r²SCAN predicts that orthorhombic SnPbZrTiO₆ in Imm2 (+2.4% biaxial strain in the (001) plane) (remark: doubtful) has an electron effective mass of 1.03 m0.